We ran r²SCAN+rVV10 on the reaction Si-O + NH3 → Si-NH2 + H-O of one molecule with one Si-O bond in porous organosilicate glass (SiCOH) with two methyl groups to three Si (modelled as Si27C18O45H54) (at one 1.64 Å bond picked for a low transition state, with the attacked Si bonded to 3 O and 1 C, and the leaving O to 2 Si at an angle of 128° to the bond) (remark: the glass is a bond-switching model) and found that its calculated zone-centre energy gap of the cell prior to the molecule's arrival is 6.33 eV, its calculated zone-center band gap of the supercell with the intact molecule next to the reaction site is 4.96 eV, its calculated E_LUMO − E_HOMO at Γ for the TS cell is 5.28 eV and its calculated zone-center band gap of the reacted supercell is 5.84 eV.

We ran PBE0-D3(BJ) on r²SCAN+rVV10 geometries on the reaction Si-C + HF → Si-F + H-C of one molecule with one Si-C bond in amorphous SiCN:H with a hydrogen content of 39 at.% (simulation cell Si₃₆N₂₂C₂₈H₅₄) (at one 1.87 Å bond picked for a low transition state, with the attacked Si bonded to 4 C, and the leaving C to 1 H and 3 Si at angles of 85°, 104° and 123° to the bond) (remark: the glass is a bond-switching model) and found that its calculated zone-centre energy gap of the cell prior to the molecule's arrival is 5.46 eV, its calculated zone-center band gap of the supercell with the intact molecule next to the reaction site is 5.60 eV, its calculated E_LUMO − E_HOMO at Γ for the TS cell is 5.35 eV and its calculated zone-center band gap of the reacted supercell is 5.67 eV.

When the reaction Si-C + HF → Si-F + H-C of one molecule with one Si-C bond in amorphous SiOCN containing 11 atomic percent hydrogen (modeled as Si₄₀O₄₀N₁₈C₁₀H₁₄) (at one 1.88 Å bond picked as typical, with the attacked Si bonded to 2 O, 1 N and 1 C, and the leaving C to 2 H and 2 Si at angles of 106°, 106° and 129° to the bond) is calculated with PBE0-D3(BJ) on r²SCAN+rVV10 geometries (remark: the glass is a bond-switching model), the calculated zone-centre energy gap of the cell prior to the molecule's arrival is 6.04 eV, the calculated zone-center band gap of the supercell with the intact molecule next to the reaction site is 5.96 eV, the calculated E_LUMO − E_HOMO at Γ for the TS cell is 5.90 eV and the calculated zone-center band gap of the reacted supercell is 6.05 eV.

We ran r²SCAN+rVV10 on the reaction Si-H + HBr → Si-Br + H2 of one molecule with one Si-H bond in Si₄₄N₆₂H₂₆ supercell representing amorphous SiN:H with 20 at% H (at one 1.47 Å bond picked for a low transition state, with the attacked Si bonded to 1 H and 3 N, and the leaving H to 1 Si) (remark: the glass is a bond-switching model; the molecule splits at another bond first) and found that its calculated zone-center band gap of the reacted supercell is 3.80 eV.

When the reaction Hf-O + H2O → Hf-OH + H-O of one molecule with one Hf-O bond in glassy Hf₂Si₂O₅N₂ (at one 1.89 Å bond picked as typical, with the attacked Hf bonded to 3 O and 2 N, and the leaving O to 1 Si and 1 Hf at an angle of 157° to the bond) is calculated with PBE0-D3(BJ) on r²SCAN+rVV10 geometries (remark: a learned potential made the glass), the calculated zone-centre energy gap of the cell prior to the molecule's arrival is 4.96 eV and the calculated zone-center band gap of the supercell with the intact molecule next to the reaction site is 4.97 eV.

We ran PBE0-D3(BJ) on r²SCAN+rVV10 geometries on the reaction Si-N + H2S → Si-SH + H-N of one molecule with one Si-N bond in glassy Si₃N₄ (at one 1.78 Å bond picked for a low transition state, with the attacked Si bonded to 4 N, and the leaving N to 3 Si at angles of 116° and 125° to the bond) (remark: a learned potential made the glass) and found that its calculated zone-centre energy gap of the cell prior to the molecule's arrival is 4.89 eV.